Calculated properties

compound	symmetry	system	functional	remark	result
wurtzite zinc monoxide	P6₃mc, no. 186	V(Zn)-Ga(Zn) associate, in its lowest form at each charge	HSEsol	not checked against measurements	(0/1+) CTL above the VBM 0.35 eV; rate of change with pressure of ET − EV for the (+1/0) level -18 meV/GPa; pressure coefficient of the (+1/0) transition level relative to the conduction band, as depth below the CBM 33 meV/GPa
monoclinic hafnium dioxide	-	Cuᵢ-La(Hf) associate, net spin 1 μB at charge +1 and 0 μB at charge 0	DD-r2SCAN	-	(0/1+) CTL above the VBM 3.25 eV; (0/1+) CTL below the CBM 3.33 eV
zinc-blende gallium monophosphide	F-43m, no. 216	Rh(Ga), in its lowest form at each charge	r²SCAN	the spin is unsure; not checked against measurements	(1-/0) CTL above the VBM 0.74 eV; rate of change with pressure of ET − EV for the (0/-1) level 17 meV/GPa; pressure coefficient of the (0/-1) transition level relative to the conduction band, as depth below the CBM -36 meV/GPa
monoclinic zirconium oxide	-	Au(Zr), net spin 1 μB at charge 0 and 0 μB at charge -1	r²SCAN	one charge is never the lowest (negative U); this method missed its lab check	(1-/0) CTL above the VBM 0.42 eV; (1-/0) CTL below the CBM 3.73 eV
disilicon dinitride oxide	Cmc2₁, no. 36	Ni(Si), net spin 4 μB at charge 0 and 3 μB at charge -1	DD-r2SCAN	the spin is unsure	(1-/0) CTL above the VBM 1.91 eV; (1-/0) CTL below the CBM 6.13 eV
wurtzite AlN	P63mc	Si on Al's site next to a vacancy of N, net spin 1 μB at charge +1 and 0 μB at charge 0	HISS	this method missed its lab check	(0/1+) CTL above the VBM 4.31 eV; (0/1+) CTL below the CBM 2.30 eV
A-lanthanum(III) oxide	-	Zr(La)-N(O) associate, in its lowest form at each charge	r²SCAN	its two charges lie on unlike sites or axes; not checked against measurements	(2-/0) CTL above the VBM 4.16 eV; rate of change with pressure of ET − EV for the (0/-2) level 13 meV/GPa; pressure coefficient of the (0/-2) transition level relative to the conduction band, as depth below the CBM -11 meV/GPa
4H-carborundum	P6₃mc, no. 186	Be(Si)-B(Si) associate, in its lowest form at each charge	DD-r2SCAN	the pair may not be bound; not checked against measurements	(2-/1-) CTL above the VBM 1.30 eV; rate of change with pressure of ET − EV for the (-1/-2) level -1 meV/GPa; pressure coefficient of the (-1/-2) transition level relative to the conduction band, as depth below the CBM 4 meV/GPa
Bi₃SbTe₆	R-3m, no. 166	Fᵢ, an ordered alloy	r2SCAN+rVV10 with HSE06 band edges	a lower state may be missing; spin-orbit coupling matters here, and is left out; a charge may not be stable; this method missed its lab check	(1-/1+) CTL above the VBM 0.05 eV; (1-/1+) CTL below the CBM 0.65 eV
ordered AlSb₀.₁₂₅As₀.₈₇₅	F-43m, no. 216	Nb(Al), an ordered alloy, on the 16e site with 4 As neighbours at a mean 2.48 Å	r2SCAN with HSE06 band edges	less sure for a partly filled d or f shell; a charge may not be stable	(1+/2+) CTL above the VBM 0.05 eV; (1+/2+) CTL below the CBM 1.60 eV
diamond cubic Si	Fd-3m	Zn on Si's site next to interstitial Fe, in its lowest form at each charge	HSE	-	(1-/0) CTL above the VBM 0.78 eV; rate of change with pressure of ET − EV for the (0/-1) level -13 meV/GPa; pressure coefficient of the (0/-1) transition level relative to the conduction band, as depth below the CBM -5 meV/GPa
single Ir impurity in porous organosilicate glass (SiCOH) with methyl groups numbering two-thirds of the Si atoms	-	mean over cells' lowest sites	HSE06 on r2SCAN geometries	not checked against measurements; the glass is a bond-switching model	(1+/2+) CTL above the VBM 0.13 eV; (0/1+) CTL above the VBM 3.55 eV; (1-/0) CTL above the VBM 4.76 eV